Relaxed structures from a DFT study of the reaction O-AlMe(OiPr)* + NH2 → O-AlMe(OCMe2)* + NH3 (hydrogen abstraction by a radical; following O-H* + AlMe2(OiPr) → O-AlMe(OiPr)* + CH4; the grafted Al is bonded to one O and one OH of the surface) on α-cristobalite SiO2(101) with 4.9 single silanols per nm²

They can include metastable forms, forms that only their symmetry keeps from distorting, and reference structures, such as a clean host or a free molecule. Many lattices were held, and may come from another functional. Learned potentials proposed many of the starting structures, and made any amorphous part.

A slab (1 Al, 4 C, 27 H, 1 N, 65 O and 32 Si atoms, net moment 1 μB), relaxed in r2SCAN+rVV10 with the first 40 atoms held:
130
Lattice="12.8567 0 0 -2.0524 12.6918 0 0 0 25" pbc="T T F"
H 7.08 2.814 6
H 3.353 5.987 6
H -0.375 9.16 6
H 8.755 12.333 6
H 1.73 0.184 6.474
H 10.859 3.357 6.474
H 7.132 6.53 6.474
H 3.405 9.703 6.474
O 5.86 1.102 7.332
O 2.133 4.275 7.332
O 11.262 7.448 7.332
O 7.535 10.621 7.332
Si 6.589 2.542 7.355
Si 2.862 5.715 7.355
Si -0.866 8.888 7.355
Si 8.264 12.061 7.355
Si 2.254 0.294 7.843
O 9.266 0.518 7.774
Si 11.383 3.467 7.843
O 5.539 3.691 7.774
Si 7.656 6.64 7.843
O 1.812 6.864 7.774
Si 3.929 9.813 7.843
O 10.942 10.037 7.774
O 0 2.816 7.898
O 9.129 5.989 7.898
O 5.402 9.162 7.898
O 1.675 12.335 7.898
Si 5.232 0.017 8.345
O 2.383 1.84 8.29
Si 1.505 3.19 8.345
O 11.512 5.013 8.29
Si 10.634 6.363 8.345
O 7.785 8.186 8.29
Si 6.907 9.536 8.345
O 4.058 11.358 8.29
O 7.806 2.577 8.414
O 4.078 5.75 8.414
O 0.351 8.923 8.414
O 9.48 12.096 8.414
Si 9.108 1.721 8.853
O 10.408 2.678 8.866
Si 5.378 4.891 8.852
O 6.679 5.851 8.865
Si 1.65 8.063 8.851
O 2.953 9.019 8.865
Si 10.785 11.237 8.855
O -0.777 12.201 8.864
O 5.215 0.691 9.808
O 1.518 3.848 9.815
O 10.648 7.011 9.823
O 6.903 10.178 9.831
O 5.201 4.3 10.343
O 1.449 7.453 10.331
O 8.945 1.15 10.363
O 10.632 10.648 10.355
Si 4.52 0.491 11.25
O 0.028 2.233 11.249
O 9.142 5.399 11.247
Si 0.832 3.642 11.254
Si 9.962 6.795 11.26
O 5.426 8.583 11.305
Si 6.236 9.979 11.284
O 1.702 11.762 11.258
O 3.531 1.715 11.595
O -0.185 4.864 11.556
O 8.962 8.027 11.581
O 5.245 11.214 11.622
Si 9.415 1.407 11.894
Si 5.647 4.55 11.88
Si 1.919 7.718 11.859
Si -1.746 10.904 11.887
O 3.379 7.081 12.126
O 2.063 9.29 12.146
O 10.87 0.798 12.217
O 9.51 2.978 12.238
O 7.114 3.938 12.177
O 5.787 6.129 12.192
O -0.291 10.307 12.213
O -1.663 12.483 12.2
O 5.731 0.542 12.332
Si 12.436 1.169 12.392
O 1.974 3.68 12.391
Si 8.657 4.342 12.385
O 11.106 6.814 12.405
Si 4.917 7.476 12.385
O 7.42 10.013 12.397
Si 1.28 10.684 12.417
Si -0.409 5.963 12.728
Si 8.754 9.154 12.72
Si 4.988 12.39 12.697
O 8.344 0.637 12.85
Si 3.294 2.815 12.78
O 4.573 3.817 12.835
O 0.85 6.973 12.825
O 10.018 10.15 12.831
O 1.692 11.267 13.833
O -0.128 1.803 13.862
O 8.912 5.01 13.852
O 5.121 8.06 13.89
H 0.805 1.797 14.142
O -0.753 5.221 14.139
O 2.937 2.138 14.19
H 9.832 4.975 14.159
H 6.027 8.013 14.22
O 8.417 8.445 14.161
O 4.614 11.728 14.17
H -0.292 4.396 14.334
H 8.82 7.585 14.332
H 3.612 1.55 14.673
H 5.427 11.312 14.672
H 6.84 2.089 14.781
Al 2.891 11.676 15.018
H 5.545 3.221 15.189
N 6.829 10.882 15.215
H 7.237 9.949 15.327
H 7.602 11.551 15.273
O 4.67 0.672 15.4
C 6.245 2.492 15.605
H 3.495 9.444 16.092
C 5.49 1.388 16.328
H 6.918 3.015 16.29
C 3.213 10.432 16.476
H 6.223 0.686 16.762
H 3.875 2.619 17.036
H 2.324 10.288 17.1
H 4.018 10.754 17.148
C 4.618 1.929 17.447
H 4.092 1.114 17.95
H 5.219 2.467 18.186

A slab (1 Al, 4 C, 27 H, 1 N, 65 O and 32 Si atoms, net moment 1 μB), relaxed in r2SCAN+rVV10 with the first 40 atoms held:
130
Lattice="12.8567 0 0 -2.0524 12.6918 0 0 0 25" pbc="T T F"
H 7.08 2.814 6
H 3.353 5.987 6
H -0.375 9.16 6
H 8.755 12.333 6
H 1.73 0.184 6.474
H 10.859 3.357 6.474
H 7.132 6.53 6.474
H 3.405 9.703 6.474
O 5.86 1.102 7.332
O 2.133 4.275 7.332
O 11.262 7.448 7.332
O 7.535 10.621 7.332
Si 6.589 2.542 7.355
Si 2.862 5.715 7.355
Si -0.866 8.888 7.355
Si 8.264 12.061 7.355
Si 2.254 0.294 7.843
O 9.266 0.518 7.774
Si 11.383 3.467 7.843
O 5.539 3.691 7.774
Si 7.656 6.64 7.843
O 1.812 6.864 7.774
Si 3.929 9.813 7.843
O 10.942 10.037 7.774
O 0 2.816 7.898
O 9.129 5.989 7.898
O 5.402 9.162 7.898
O 1.675 12.335 7.898
Si 5.232 0.017 8.345
O 2.383 1.84 8.29
Si 1.505 3.19 8.345
O 11.512 5.013 8.29
Si 10.634 6.363 8.345
O 7.785 8.186 8.29
Si 6.907 9.536 8.345
O 4.058 11.358 8.29
O 7.806 2.577 8.414
O 4.078 5.75 8.414
O 0.351 8.923 8.414
O 9.48 12.096 8.414
Si 5.378 4.89 8.85
Si 9.108 1.72 8.855
O 10.407 2.678 8.866
O 6.678 5.851 8.865
Si 1.652 8.063 8.852
O 2.954 9.02 8.865
Si 10.785 11.238 8.854
O -0.776 12.2 8.864
O 5.218 0.695 9.807
O 1.517 3.855 9.811
O 10.644 7.008 9.826
O 6.899 10.176 9.832
O 5.198 4.28 10.334
O 1.464 7.459 10.337
O 8.944 1.145 10.362
O 10.629 10.652 10.353
O 0.025 2.242 11.244
Si 0.829 3.65 11.25
Si 4.527 0.498 11.251
O 9.136 5.405 11.259
Si 9.958 6.8 11.265
O 5.414 8.596 11.321
Si 6.233 9.988 11.287
O 1.709 11.768 11.257
O 3.534 1.72 11.596
O -0.187 4.874 11.552
O 8.963 8.035 11.586
O 5.244 11.221 11.627
Si 9.415 1.403 11.894
Si 5.648 4.538 11.867
Si 1.922 7.728 11.869
Si -1.745 10.915 11.882
O 5.789 6.123 12.147
O 10.873 0.798 12.208
O 9.513 2.976 12.228
O 7.113 3.928 12.172
O 3.38 7.094 12.164
O 2.064 9.3 12.159
O -0.29 10.313 12.202
O -1.657 12.493 12.194
O 5.736 0.552 12.335
Si 12.435 1.176 12.387
O 1.975 3.692 12.383
Si 8.656 4.335 12.387
O 11.103 6.819 12.41
Si 4.928 7.466 12.383
O 7.415 10.018 12.399
Si 1.277 10.695 12.415
Si -0.41 5.968 12.728
Si 8.756 9.173 12.715
Si 4.988 12.392 12.71
Si 3.291 2.824 12.775
O 4.573 3.823 12.833
O 0.846 6.981 12.826
O 10.023 10.161 12.827
O 8.344 0.64 12.852
O 1.672 11.288 13.833
O -0.127 1.816 13.854
O 8.903 4.985 13.862
O 5.206 7.996 13.904
H 0.806 1.807 14.134
O -0.748 5.221 14.138
O 2.925 2.153 14.186
H 9.822 4.952 14.169
H 6.129 7.885 14.17
O 8.412 8.476 14.163
O 4.594 11.721 14.169
H -0.295 4.389 14.321
H 8.92 7.694 14.407
H 3.603 1.57 14.671
H 5.31 11.104 14.676
H 6.974 1.963 14.873
Al 2.877 11.714 15.003
H 5.7 3.172 15.083
H 7.125 9.838 15.21
O 4.665 0.705 15.395
N 6.191 10.196 15.427
C 6.327 2.448 15.609
H 3.399 9.473 16.148
H 5.793 9.645 16.19
C 5.462 1.432 16.336
H 6.963 2.991 16.314
C 3.129 10.479 16.494
H 6.119 0.718 16.861
H 3.881 2.796 16.855
H 2.202 10.367 17.067
H 3.894 10.802 17.211
C 4.547 2.087 17.356
H 3.935 1.337 17.861
H 5.127 2.63 18.107

A slab (1 Al, 4 C, 27 H, 1 N, 65 O and 32 Si atoms, net moment 1 μB), relaxed in r2SCAN+rVV10 with the first 40 atoms held:
130
Lattice="12.8567 0 0 -2.0524 12.6918 0 0 0 25" pbc="T T F"
H 7.08 2.814 6
H 3.353 5.987 6
H -0.375 9.16 6
H 8.755 12.333 6
H 1.73 0.184 6.474
H 10.859 3.357 6.474
H 7.132 6.53 6.474
H 3.405 9.703 6.474
O 5.86 1.102 7.332
O 2.133 4.275 7.332
O 11.262 7.448 7.332
O 7.535 10.621 7.332
Si 6.589 2.542 7.355
Si 2.862 5.715 7.355
Si -0.866 8.888 7.355
Si 8.264 12.061 7.355
Si 2.254 0.294 7.843
O 9.266 0.518 7.774
Si 11.383 3.467 7.843
O 5.539 3.691 7.774
Si 7.656 6.64 7.843
O 1.812 6.864 7.774
Si 3.929 9.813 7.843
O 10.942 10.037 7.774
O 0 2.816 7.898
O 9.129 5.989 7.898
O 5.402 9.162 7.898
O 1.675 12.335 7.898
Si 5.232 0.017 8.345
O 2.383 1.84 8.29
Si 1.505 3.19 8.345
O 11.512 5.013 8.29
Si 10.634 6.363 8.345
O 7.785 8.186 8.29
Si 6.907 9.536 8.345
O 4.058 11.358 8.29
O 7.806 2.577 8.414
O 4.078 5.75 8.414
O 0.351 8.923 8.414
O 9.48 12.096 8.414
Si 9.106 1.719 8.853
O 10.407 2.676 8.867
Si 5.379 4.892 8.852
O 6.68 5.851 8.864
Si 1.65 8.064 8.852
O 2.954 9.019 8.865
Si 10.786 11.237 8.857
O -0.778 12.203 8.863
O 5.21 0.703 9.798
O 1.521 3.85 9.815
O 10.647 7.008 9.824
O 6.907 10.177 9.828
O 5.213 4.299 10.345
O 1.451 7.463 10.336
O 8.926 1.144 10.359
O 10.646 10.654 10.359
O 0.004 2.254 11.244
Si 0.821 3.655 11.248
Si 4.54 0.51 11.25
O 9.124 5.43 11.272
Si 9.953 6.823 11.262
O 5.419 8.618 11.33
Si 6.237 10.012 11.286
O 1.717 11.782 11.282
O -0.185 4.885 11.545
O 3.535 1.731 11.583
O 8.971 8.067 11.567
O 5.258 11.263 11.583
Si 9.387 1.409 11.888
Si 5.644 4.577 11.882
Si 1.919 7.734 11.866
Si -1.748 10.922 11.896
O 3.376 7.095 12.138
O 10.848 0.807 12.205
O 9.495 2.987 12.211
O 7.104 3.962 12.221
O 5.778 6.155 12.172
O 2.054 9.305 12.157
O -0.287 10.348 12.243
O -1.674 12.507 12.193
O 5.758 0.592 12.311
Si 12.408 1.182 12.377
O 1.957 3.679 12.396
Si 8.655 4.355 12.395
O 11.101 6.83 12.405
Si 4.913 7.503 12.401
O 7.42 10.044 12.394
Si 1.289 10.707 12.439
Si -0.413 5.981 12.719
Si 8.746 9.178 12.728
Si 4.976 12.376 12.725
Si 3.294 2.833 12.756
O 4.562 3.843 12.834
O 0.845 6.986 12.828
O 10.018 10.171 12.836
O 8.332 0.664 12.88
O -0.173 1.822 13.854
O 8.942 4.971 13.881
O 5.093 8.051 13.916
O 1.714 11.282 13.86
H 0.756 1.804 14.139
H 9.881 5.008 14.125
O -0.758 5.22 14.124
O 8.41 8.447 14.147
O 2.943 2.146 14.176
H 5.995 8.247 14.2
O 4.641 11.711 14.154
H -0.311 4.381 14.289
H 8.802 7.581 14.307
H 3.604 1.546 14.606
H 6.375 2.644 14.752
Al 3.011 11.63 14.966
H 5.641 12.233 15.21
O 4.792 0.656 15.422
H 8.791 0.824 15.442
H 5.074 3.433 15.628
C 5.931 2.752 15.747
N 8.146 0.208 15.934
H 3.508 9.446 16.188
H 7.305 0.755 16.287
C 5.487 1.43 16.291
H 6.646 3.247 16.411
C 3.239 10.459 16.511
H 6.563 12.412 16.69
H 2.333 10.373 17.12
H 4.039 10.786 17.191
C 5.082 1.329 17.728
H 4.097 1.8 17.879
H 4.989 0.286 18.041
H 5.789 1.841 18.386

A slab (1 Al, 4 C, 27 H, 1 N, 65 O and 32 Si atoms, net moment 1 μB), relaxed in r2SCAN+rVV10 with the first 40 atoms held:
130
Lattice="12.8567 0 0 -2.0524 12.6918 0 0 0 25" pbc="T T F"
H 7.08 2.814 6
H 3.353 5.987 6
H -0.375 9.16 6
H 8.755 12.333 6
H 1.73 0.184 6.474
H 10.859 3.357 6.474
H 7.132 6.53 6.474
H 3.405 9.703 6.474
O 5.86 1.102 7.332
O 2.133 4.275 7.332
O 11.262 7.448 7.332
O 7.535 10.621 7.332
Si 6.589 2.542 7.355
Si 2.862 5.715 7.355
Si -0.866 8.888 7.355
Si 8.264 12.061 7.355
Si 2.254 0.294 7.843
O 9.266 0.518 7.774
Si 11.383 3.467 7.843
O 5.539 3.691 7.774
Si 7.656 6.64 7.843
O 1.812 6.864 7.774
Si 3.929 9.813 7.843
O 10.942 10.037 7.774
O 0 2.816 7.898
O 9.129 5.989 7.898
O 5.402 9.162 7.898
O 1.675 12.335 7.898
Si 5.232 0.017 8.345
O 2.383 1.84 8.29
Si 1.505 3.19 8.345
O 11.512 5.013 8.29
Si 10.634 6.363 8.345
O 7.785 8.186 8.29
Si 6.907 9.536 8.345
O 4.058 11.358 8.29
O 7.806 2.577 8.414
O 4.078 5.75 8.414
O 0.351 8.923 8.414
O 9.48 12.096 8.414
Si 9.106 1.719 8.852
O 10.407 2.676 8.868
Si 5.38 4.892 8.851
O 6.68 5.851 8.865
Si 1.651 8.064 8.852
O 2.954 9.02 8.865
Si 10.786 11.238 8.857
O -0.778 12.203 8.864
O 5.206 0.705 9.798
O 1.521 3.842 9.82
O 10.637 7.011 9.825
O 6.911 10.178 9.826
O 5.213 4.298 10.345
O 1.454 7.467 10.339
O 8.927 1.141 10.357
O 10.648 10.654 10.36
Si 4.535 0.515 11.249
O -0.004 2.26 11.257
Si 0.823 3.655 11.256
O 9.127 5.43 11.28
Si 9.951 6.827 11.267
O 5.422 8.621 11.332
Si 6.235 10.016 11.28
O 1.713 11.788 11.286
O 3.534 1.738 11.585
O -0.176 4.892 11.55
O 8.965 8.066 11.587
O 5.251 11.268 11.559
Si 9.387 1.406 11.886
Si 5.647 4.577 11.88
Si 1.923 7.74 11.868
Si -1.745 10.925 11.896
O 3.38 7.102 12.143
O 10.846 0.8 12.213
O 9.494 2.982 12.211
O 7.105 3.96 12.219
O 5.782 6.157 12.167
O 2.058 9.312 12.159
O -0.286 10.349 12.248
O -1.671 12.511 12.191
O 5.756 0.598 12.308
Si 12.406 1.181 12.384
O 1.955 3.672 12.41
Si 8.656 4.352 12.399
O 11.104 6.837 12.405
Si 4.919 7.504 12.401
O 7.416 10.061 12.392
Si 1.289 10.712 12.444
Si -0.409 5.99 12.721
Si 8.74 9.194 12.733
Si 4.971 12.374 12.708
Si 3.3 2.834 12.764
O 4.562 3.851 12.835
O 0.849 6.996 12.832
O 10.017 10.179 12.837
O 8.33 0.656 12.874
O -0.182 1.808 13.867
O 8.939 4.961 13.887
O 5.108 8.046 13.918
O 1.71 11.289 13.864
H 9.877 5.002 14.132
O -0.758 5.233 14.128
O 4.638 11.689 14.128
H 0.746 1.793 14.155
O 2.971 2.146 14.188
H 6.015 8.23 14.197
O 8.391 8.488 14.163
H -0.297 4.405 14.306
H 8.808 7.641 14.353
H 3.641 1.555 14.617
H 6.538 2.491 14.644
Al 3.017 11.626 14.965
H 5.68 12.117 15.143
O 4.825 0.65 15.43
H 8.909 0.644 15.355
H 5.292 3.39 15.49
C 6.114 2.67 15.638
N 8.264 0.045 15.866
C 5.604 1.403 16.249
H 3.462 9.422 16.175
H 7.48 0.619 16.275
H 6.862 3.161 16.268
C 3.245 10.445 16.502
H 6.698 12.198 16.576
H 2.353 10.398 17.137
H 4.076 10.741 17.158
C 5.245 1.371 17.7
H 4.297 1.908 17.87
H 5.095 0.344 18.045
H 6.006 1.853 18.319

A slab (1 Al, 4 C, 24 H, 65 O and 32 Si atoms, net moment 1 μB), relaxed in r2SCAN+rVV10 with the first 40 atoms held:
126
Lattice="12.8567 0 0 -2.0524 12.6918 0 0 0 25" pbc="T T F"
H 7.08 2.814 6
H 3.353 5.987 6
H -0.375 9.16 6
H 8.755 12.333 6
H 1.73 0.184 6.474
H 10.859 3.357 6.474
H 7.132 6.53 6.474
H 3.405 9.703 6.474
O 5.86 1.102 7.332
O 2.133 4.275 7.332
O 11.262 7.448 7.332
O 7.535 10.621 7.332
Si 6.589 2.542 7.355
Si 2.862 5.715 7.355
Si -0.866 8.888 7.355
Si 8.264 12.061 7.355
Si 2.254 0.294 7.843
O 9.266 0.518 7.774
Si 11.383 3.467 7.843
O 5.539 3.691 7.774
Si 7.656 6.64 7.843
O 1.812 6.864 7.774
Si 3.929 9.813 7.843
O 10.942 10.037 7.774
O 0 2.816 7.898
O 9.129 5.989 7.898
O 5.402 9.162 7.898
O 1.675 12.335 7.898
Si 5.232 0.017 8.345
O 2.383 1.84 8.29
Si 1.505 3.19 8.345
O 11.512 5.013 8.29
Si 10.634 6.363 8.345
O 7.785 8.186 8.29
Si 6.907 9.536 8.345
O 4.058 11.358 8.29
O 7.806 2.577 8.414
O 4.078 5.75 8.414
O 0.351 8.923 8.414
O 9.48 12.096 8.414
Si 9.106 1.718 8.857
O 10.407 2.674 8.868
Si 5.379 4.895 8.855
O 6.682 5.85 8.865
Si 1.65 8.065 8.852
O 2.954 9.02 8.865
Si 10.782 11.237 8.856
O -0.776 12.197 8.864
O 5.225 0.674 9.818
O 1.515 3.828 9.825
O 10.643 7.001 9.826
O 6.947 10.19 9.817
O 1.453 7.477 10.342
O 8.914 1.147 10.364
O 5.194 4.352 10.366
O 10.603 10.65 10.351
O 0.009 2.204 11.246
O 5.447 8.527 11.192
Si 6.251 9.93 11.238
O 1.672 11.744 11.239
Si 4.516 0.46 11.251
Si 0.821 3.608 11.262
O 9.172 5.351 11.253
Si 9.96 6.77 11.264
O 5.219 11.141 11.546
O 3.552 1.7 11.595
O -0.182 4.84 11.568
O 8.941 7.984 11.585
Si 9.372 1.363 11.906
Si 5.63 4.578 11.911
Si 1.906 7.734 11.877
Si 11.062 10.881 11.893
O 3.38 7.126 12.147
O 10.838 0.769 12.193
O 7.096 3.965 12.191
O 2.036 9.303 12.203
O -0.332 10.282 12.19
O -1.699 12.456 12.228
O 5.722 0.467 12.348
O 9.446 2.925 12.292
O 5.759 6.147 12.297
Si 12.397 1.145 12.391
O 1.959 3.626 12.408
Si 8.65 4.326 12.404
O 11.112 6.801 12.4
Si 4.921 7.523 12.362
O 7.383 9.962 12.391
Si 1.221 10.693 12.413
Si 4.973 12.286 12.646
Si -0.41 5.946 12.734
Si 8.718 9.104 12.738
O 8.31 0.541 12.841
Si 3.299 2.791 12.781
O 4.555 3.817 12.84
O 0.851 6.955 12.829
O 9.98 10.108 12.825
O 5.154 8.299 13.789
O 1.588 11.334 13.82
O -0.19 1.804 13.855
O 8.911 5.012 13.86
O -0.757 5.211 14.146
H 4.894 10.536 14.116
O 4.549 11.448 14.051
H 0.724 1.751 14.177
O 2.973 2.09 14.191
H 9.827 4.976 14.175
H 6.044 8.205 14.162
O 8.358 8.382 14.153
H -0.313 4.377 14.341
H 8.746 7.516 14.326
H 3.664 1.529 14.64
H 6.447 2.876 14.844
Al 2.829 11.592 15.001
O 4.878 0.615 15.357
H 4.897 3.267 15.589
C 5.858 2.782 15.776
H 2.819 9.214 15.901
H 7.611 0.359 16.147
C 5.696 1.363 16.178
C 3.016 10.199 16.339
H 6.384 3.345 16.55
H 4.007 10.151 16.802
C 6.814 0.655 16.855
H 2.296 10.328 17.155
H 4.425 12.438 17.363
H 7.28 1.303 17.6

A slab (1 Al, 4 C, 24 H, 65 O and 32 Si atoms, net moment 1 μB), relaxed in r2SCAN+rVV10 with the first 40 atoms held:
126
Lattice="12.8567 0 0 -2.0524 12.6918 0 0 0 25" pbc="T T F"
H 7.08 2.814 6
H 3.353 5.987 6
H -0.375 9.16 6
H 8.755 12.333 6
H 1.73 0.184 6.474
H 10.859 3.357 6.474
H 7.132 6.53 6.474
H 3.405 9.703 6.474
O 5.86 1.102 7.332
O 2.133 4.275 7.332
O 11.262 7.448 7.332
O 7.535 10.621 7.332
Si 6.589 2.542 7.355
Si 2.862 5.715 7.355
Si -0.866 8.888 7.355
Si 8.264 12.061 7.355
Si 2.254 0.294 7.843
O 9.266 0.518 7.774
Si 11.383 3.467 7.843
O 5.539 3.691 7.774
Si 7.656 6.64 7.843
O 1.812 6.864 7.774
Si 3.929 9.813 7.843
O 10.942 10.037 7.774
O 0 2.816 7.898
O 9.129 5.989 7.898
O 5.402 9.162 7.898
O 1.675 12.335 7.898
Si 5.232 0.017 8.345
O 2.383 1.84 8.29
Si 1.505 3.19 8.345
O 11.512 5.013 8.29
Si 10.634 6.363 8.345
O 7.785 8.186 8.29
Si 6.907 9.536 8.345
O 4.058 11.358 8.29
O 7.806 2.577 8.414
O 4.078 5.75 8.414
O 0.351 8.923 8.414
O 9.48 12.096 8.414
Si 9.107 1.719 8.856
O 10.407 2.675 8.867
Si 5.378 4.894 8.858
O 6.681 5.849 8.864
Si 1.65 8.064 8.851
O 2.953 9.021 8.864
Si 10.783 11.237 8.857
O -0.776 12.198 8.863
O 5.22 0.676 9.817
O 1.515 3.843 9.817
O 10.645 7.004 9.824
O 6.938 10.191 9.817
O 1.459 7.465 10.337
O 8.926 1.146 10.363
O 5.195 4.347 10.368
O 10.61 10.65 10.352
O 0.04 2.211 11.25
O 5.456 8.527 11.203
Si 6.254 9.933 11.245
Si 4.522 0.471 11.256
Si 0.832 3.627 11.257
O 9.181 5.358 11.256
Si 9.967 6.778 11.265
O 1.68 11.754 11.258
O 3.557 1.709 11.607
O -0.185 4.847 11.567
O 8.949 7.993 11.583
O 5.219 11.139 11.569
Si 9.396 1.367 11.901
Si 5.645 4.572 11.912
Si 1.919 7.727 11.869
Si 11.077 10.883 11.892
O 3.391 7.118 12.143
O 10.864 0.778 12.188
O 7.113 3.959 12.182
O 2.052 9.299 12.175
O -0.319 10.278 12.189
O -1.678 12.459 12.223
O 5.736 0.485 12.345
O 9.469 2.93 12.281
O 5.773 6.141 12.29
Si 12.423 1.151 12.391
O 1.985 3.674 12.385
Si 8.665 4.325 12.402
O 11.12 6.814 12.4
Si 4.931 7.514 12.366
O 7.394 9.971 12.39
Si 1.237 10.682 12.415
Si -0.405 5.955 12.733
Si 8.729 9.113 12.737
Si 4.987 12.304 12.65
O 8.336 0.542 12.834
Si 3.301 2.814 12.781
O 0.861 6.958 12.825
O 9.994 10.113 12.825
O 4.583 3.808 12.858
O 5.163 8.274 13.8
O 1.611 11.287 13.836
O -0.158 1.806 13.855
O 8.92 5.003 13.863
O -0.753 5.223 14.147
O 4.56 11.507 14.079
H 0.766 1.781 14.157
O 2.924 2.13 14.188
H 9.836 4.97 14.177
H 6.057 8.186 14.167
O 8.368 8.393 14.153
H 4.925 10.608 14.179
H 8.777 7.54 14.341
H -0.296 4.4 14.355
H 3.593 1.539 14.638
H 6.679 2.586 14.918
Al 2.829 11.635 15.015
O 4.767 0.655 15.338
H 7.457 1.095 15.454
C 6.799 1.906 15.781
H 3.415 9.386 16.097
C 5.482 1.402 16.257
C 3.118 10.378 16.458
H 7.315 2.461 16.568
H 4.155 3.048 16.651
H 2.204 10.233 17.042
C 4.643 2.21 17.179
H 3.89 10.717 17.158
H 3.845 1.604 17.616
H 5.241 2.637 17.986

A slab (1 Al, 4 C, 24 H, 65 O and 32 Si atoms, net moment 1 μB), relaxed in r2SCAN+rVV10 with the first 40 atoms held:
126
Lattice="12.8567 0 0 -2.0524 12.6918 0 0 0 25" pbc="T T F"
H 7.08 2.814 6
H 3.353 5.987 6
H -0.375 9.16 6
H 8.755 12.333 6
H 1.73 0.184 6.474
H 10.859 3.357 6.474
H 7.132 6.53 6.474
H 3.405 9.703 6.474
O 5.86 1.102 7.332
O 2.133 4.275 7.332
O 11.262 7.448 7.332
O 7.535 10.621 7.332
Si 6.589 2.542 7.355
Si 2.862 5.715 7.355
Si -0.866 8.888 7.355
Si 8.264 12.061 7.355
Si 2.254 0.294 7.843
O 9.266 0.518 7.774
Si 11.383 3.467 7.843
O 5.539 3.691 7.774
Si 7.656 6.64 7.843
O 1.812 6.864 7.774
Si 3.929 9.813 7.843
O 10.942 10.037 7.774
O 0 2.816 7.898
O 9.129 5.989 7.898
O 5.402 9.162 7.898
O 1.675 12.335 7.898
Si 5.232 0.017 8.345
O 2.383 1.84 8.29
Si 1.505 3.19 8.345
O 11.512 5.013 8.29
Si 10.634 6.363 8.345
O 7.785 8.186 8.29
Si 6.907 9.536 8.345
O 4.058 11.358 8.29
O 7.806 2.577 8.414
O 4.078 5.75 8.414
O 0.351 8.923 8.414
O 9.48 12.096 8.414
Si 9.107 1.719 8.856
O 10.408 2.675 8.868
Si 5.379 4.895 8.855
O 6.682 5.85 8.865
Si 1.65 8.063 8.851
O 2.953 9.021 8.865
Si 10.782 11.236 8.857
O -0.776 12.197 8.864
O 5.215 0.672 9.82
O 1.517 3.836 9.821
O 10.646 7.004 9.825
O 6.94 10.189 9.818
O 1.457 7.46 10.336
O 8.922 1.147 10.363
O 5.195 4.345 10.364
O 10.606 10.652 10.353
O 0.036 2.199 11.247
O 5.446 8.529 11.201
Si 6.251 9.931 11.244
Si 4.518 0.464 11.26
Si 0.83 3.614 11.26
O 9.178 5.354 11.25
Si 9.965 6.772 11.264
O 1.678 11.747 11.265
O 3.553 1.702 11.616
O -0.188 4.833 11.568
O 8.946 7.986 11.584
O 5.222 11.142 11.565
Si 9.39 1.367 11.902
Si 5.642 4.573 11.905
Si 1.915 7.718 11.869
Si 11.07 10.878 11.894
O 3.388 7.11 12.143
O 10.856 0.774 12.189
O 7.108 3.956 12.179
O 2.044 9.289 12.177
O -0.326 10.272 12.189
O -1.685 12.452 12.235
O 5.732 0.479 12.348
O 9.465 2.929 12.286
O 5.775 6.142 12.282
Si 12.416 1.145 12.393
O 1.974 3.653 12.397
Si 8.659 4.325 12.399
O 11.118 6.803 12.399
Si 4.928 7.512 12.363
O 7.388 9.962 12.393
Si 1.23 10.673 12.418
Si -0.408 5.942 12.732
Si 8.723 9.105 12.739
Si 4.984 12.3 12.652
O 8.327 0.548 12.837
Si 3.303 2.809 12.789
O 4.573 3.817 12.847
O 0.859 6.945 12.824
O 9.986 10.107 12.826
O 5.16 8.268 13.799
O 1.599 11.269 13.843
O -0.171 1.808 13.854
O 8.912 5.009 13.857
O -0.755 5.209 14.145
O 4.558 11.497 14.074
H 0.748 1.772 14.169
O 2.954 2.135 14.207
H 9.827 4.973 14.175
H 6.053 8.178 14.166
O 8.365 8.381 14.154
H 4.946 10.61 14.188
H -0.315 4.373 14.338
H 8.756 7.516 14.326
H 6.749 2.198 14.566
H 3.631 1.555 14.657
Al 2.83 11.597 15.013
O 4.784 0.616 15.352
H 5.671 3.283 15.439
C 6.366 2.434 15.564
H 3.343 9.306 16.026
C 5.686 1.263 16.178
H 7.196 2.78 16.183
C 3.144 10.308 16.425
H 2.278 10.211 17.087
H 3.998 10.581 17.056
C 5.34 1.26 17.623
H 4.467 1.906 17.822
H 5.079 0.256 17.97
H 6.169 1.634 18.228
